Computed values

a near-interface V_C at SiO2/4H-SiC(1-100) (interface 1, 3.7 Å deep in SiC (4H polytype), site with Si coordination number 4) was studied in TASK (remark: one site in one model; the same calculation in HSE06 missed its lab check), where its +2/+1 CTL referenced to the 4H-SiC VBM equals 1.01 eV, its +1/0 CTL referenced to the 4H-SiC VBM equals 1.31 eV, its 0/-1 CTL referenced to the 4H-SiC VBM equals 2.51 eV and its -1/-2 CTL referenced to the 4H-SiC VBM equals 2.48 eV.